Simulation summary

Crystal; System; Method; Wiberg bond order from Au to the ligand's ring N
[Au(C₃H₃N₂)₂]⁻(aq); "linear, singlet, ligand bound by 2 ring N; ligand, in any protonation state: imidazole"; ωB97M-V/SMD//B3LYP-D4 with no outer waters; 0.42